Sc6BBi2 (No. 225) | r2SCAN | site moments (Sc): 0.33 μB | site moments (B): -0.16 μB | site moments (Bi): -0.06 μB
C12H4Cl8CrN2 (No. 15) | HSE06 | calculated least direct gap: 2.16 eV | calculated band gap with spin-orbit coupling: 2.12 eV
Fr2EuBr4 (I4/mmm), 151Eu Mössbauer spectrum | r2SCAN+rVV10 | isomer shift against EuF3 (Eu): -13.0 mm/s | quadrupole coupling (Eu): -2.25 mm/s | field gradient Vzz (Eu): -1.79 ×10²¹ V/m² | field gradient's asymmetry (Eu): 0.00
LiSr3RhO6 (No. 167) | HSE06 | calculated least direct gap: 1.28 eV
NaCa3RhO6 (R-3c) | r2SCAN | electron mass (in the ab plane): 6.5 m_e | electron mass (along c): 12 m_e
NaSrCd2F8 (No. 47) | HSE06 | calculated gap of one spin: 6.79 eV
ScPd6Au5 (Immm) | r2SCAN | formation energy: -0.39 eV/atom
BaLa2IrO6(O2) (No. 10) | r2SCAN | energy above hull: 44 meV/atom | cohesive energy: 5.68 eV/atom | density: 7.44 g/cm³ | formation energy with spin-orbit coupling: -2.372 eV/atom
K3Mo(PO4)2 (No. 164) | HSE06 | calculated least direct gap: 3.86 eV
GdOAt (No. 129), 155Gd Mössbauer parameters | r2SCAN+rVV10 | isomer shift against a source in SmPd3 (Gd): 0.53 mm/s | quadrupole coupling (Gd): 7.19 mm/s | field gradient Vzz (Gd): 16.3 ×10²¹ V/m² | field gradient's asymmetry (Gd): 0.00
Eu2RhH7 (C2/c) | r2SCAN | field gradient Vzz (Rh): 2.37 ×10²¹ V/m² | field gradient's asymmetry (Rh): 0.54
C18H24K2O8S2 (No. 2) | r2SCAN+rVV10 shifted to the HSE06 gap | refractive index at 589 nm (at 58° from c): 1.57 | refractive index at 589 nm (at 33° from a): 1.75 | refractive index at 589 nm (at 32° from c): 1.80
NiMo3S4 (No. 2) | r2SCAN | volume: 16.8 Å³/atom
K2Cd3SnP4 (Cm) | r2SCAN+rVV10 | states at Fermi level with spin-orbit coupling: 0.03 per eV per atom
Au3GeSb2 (No. 139) | r2SCAN | electrons per atom (filled shells, Au 5d): 9.6 | band centre from the Fermi level (filled shells, Au 5d): -4.81 eV | electrons per atom (filled shells, Ge 4s): 1.8 | band centre from the Fermi level (filled shells, Ge 4s): -7.95 eV | electrons per atom (filled shells, Ge 4p): 2.5 | band centre from the Fermi level (filled shells, Ge 4p): -3.36 eV
Na2S2O8 (P-1) | r2SCAN | mean electron effective mass: 14.00 m_e